First-principles data

At the r²SCAN level, Sr2ZrTiO6 [P21/c] (remark: doubtful) shows an orientationally averaged effective hole mass (harmonic average) of 2.563 m_e.
At the r²SCAN level, Ti₂BaO₅ [C2/m, monoclinic] shows an orientationally averaged effective hole mass (harmonic average) of 3.204 m_e.
At the PBEsol level, alpha-WO₃ [P4/ncc, tetragonal] (+1.5% uniaxial strain along [001], other dimensions held) (remark: doubtful) shows an orientationally averaged effective hole mass (harmonic average) of 4.418 m_e.
At the PBEsol level, Bi₂CuAgO₂Se₂ [P4̄m2, tetragonal] (remark: doubtful: the gap is so narrow that the bands may be inverted) shows an orientationally averaged effective hole mass (harmonic average) of 0.401 m_e.
At the AM05 level, HgCdMg₂SeTe₃ [Pm, monoclinic] shows an orientationally averaged effective hole mass (harmonic average) of 0.364 m_e.
At the LDA level, C₁₄H₈N₂ [P2₁, monoclinic] (at 1.5 GPa) (remark: doubtful: this method may have relaxed the cell to another structure than the given one) shows an orientationally averaged effective hole mass (harmonic average) of 2.195 m_e.
According to LDA, C₅FeO₅ [C2/c, monoclinic] (remark: doubtful) has an orientationally averaged effective hole mass (harmonic average) of 7.556 m_e.
At the rev-vdW-DF2 level, Pb₅Se₂I₆ [C2/m, monoclinic] (on the lattice of Pb5S2I6) (remark: doubtful) shows an orientationally averaged effective hole mass (harmonic average) of 0.665 m_e.
At the vdW-DF-cx level, GaInZnSe₃Te [P1, triclinic] (P1 order with 67% unlike pairs) shows an orientationally averaged effective hole mass (harmonic average) of 0.325 m_e.
At the PBEsol level, wolframite-type InVO4 [P2/c] shows an orientationally averaged effective hole mass (harmonic average) of 1.129 m_e.
At the rSCAN level, LaFCl2 [R3m] (+1% uniaxial strain along [1-100]) shows an orientationally averaged effective hole mass (harmonic average) of 1.316 m_e.
According to LDA, PtN2 [Pa-3] (+0.8% biaxial strain in the (001) plane) (remark: doubtful) has an orientationally averaged effective hole mass (harmonic average) of 0.253 m_e.
According to GLLB-SC, B7As3Sb4 [R3] (-3.6% biaxial strain in the (0001) plane) has an orientationally averaged effective hole mass (harmonic average) of 0.246 m_e.
According to PBEsol, AgLiB₂S₄ [I4̄, tetragonal] (+1.12% shear strain between [110] and [001]) (remark: doubtful) has an orientationally averaged effective hole mass (harmonic average) of 0.986 m_e.
At the PBEsol+U level, Sn₂HfBaO₆ [P4mm, tetragonal] (remark: doubtful) shows an orientationally averaged effective hole mass (harmonic average) of 1.742 m_e.
At the SOGGA level, WMo2Se4Te2 [P3m1] (+1.2% uniaxial strain along [11-20]) shows an orientationally averaged effective hole mass (harmonic average) of 0.640 m_e.
At the r²SCAN level, TaBiSr₂O₆ [Fm3̄m, cubic] shows an orientationally averaged effective hole mass (harmonic average) of 0.347 m_e.
According to r2SCAN+D4, C₆H₅FN₂ [P1̄, triclinic] (at 1.5 GPa) (remark: doubtful) has an orientationally averaged effective hole mass (harmonic average) of 4.220 m_e.
At the TASK level, Zn₂PbO₃ [Immm, orthorhombic] shows an orientationally averaged effective hole mass (harmonic average) of 0.965 m_e.
According to PBEsol, ZrAl₂BaO₆ [P4/mmm, tetragonal] has an orientationally averaged effective hole mass (harmonic average) of 1.873 m_e.
At the mTASK level, a two-dimensional crystal of ScGeBiTe₄ shows an orientationally averaged effective hole mass (harmonic average) of 0.431 m_e.
At the rev-vdW-DF2 level, Ge₂ZnO₃ [P2₁/m, monoclinic] shows an orientationally averaged effective hole mass (harmonic average) of 1.162 m_e.
According to r2SCAN+rVV10, C₂Cl₆Zn [P2₁/c, monoclinic] (at 2 GPa) (remark: doubtful) has an orientationally averaged effective hole mass (harmonic average) of 1.747 m_e.
According to MS-PBEl, Ca₂Sr₂Sb₂S [I4/mmm, tetragonal] has an orientationally averaged effective hole mass (harmonic average) of 0.389 m_e.
According to r²SCAN, tetragonal SiS2 [I-42d] (at 6 GPa) has an orientationally averaged effective hole mass (harmonic average) of 1.002 m_e.
At the r2SCAN+D3(BJ) level, GeH3Cl [Cmc21] (-1% biaxial strain in the (001) plane) (remark: doubtful) shows an orientationally averaged effective hole mass (harmonic average) of 1.430 m_e.
At the LDA level, Si3GeS8 [I-42m] shows an orientationally averaged effective hole mass (harmonic average) of 0.888 m_e.
According to TM, TiZrGe₂O₈ [I4̄, tetragonal] (+2.4% biaxial strain in the (001) plane) has an orientationally averaged effective hole mass (harmonic average) of 0.985 m_e.
At the LDA level, C₁₄H₁₂O₈S₄ [P1̄, triclinic] (+3.6% uniaxial strain along [100], other dimensions held) (remark: doubtful) shows an orientationally averaged effective hole mass (harmonic average) of 2.367 m_e.
At the HLE17 level, CaRbSbBr₆ [P3̄1m, trigonal] shows an orientationally averaged effective hole mass (harmonic average) of 2.693 m_e.
At the PBEsol level, AlGa2N3 [Cmc21] (-1.5% uniaxial strain along [001]) shows an orientationally averaged effective hole mass (harmonic average) of 0.542 m_e, an E(ε) − E(0) of 2.754 meV atom⁻¹ and an applied uniaxial stress (σ > 0 for tension) of -5.179 GPa.
According to GLLB-SC, Ga₂In₄Se₅S [P3m1, trigonal] (at 6 GPa) has an orientationally averaged effective hole mass (harmonic average) of 0.239 m_e.